According to vdW-DF, CuSn2Sb3 in Cm (-1% biaxial strain in the (001) plane) has a DOS within ~0.4 eV of E_F of 0.223 states/eV per atom.